r2SCAN+D3(BJ) run on trigonal Sn4S5Se2Te [P3m1] finished: DOS within ~0.4 eV of EF = 0.139 states/eV per atom